compound, symmetry, system, method, result
ordered Al0.25Ga0.75P0.5As0.5, "Cm, no. 8", P = 3 GPa, r²SCAN, atomic volume 20.8 Å^3/atom
SrScPt2Ga2, "P-3m1, no. 164", -, rev-vdW-DF2, formation energy -0.97 eV/atom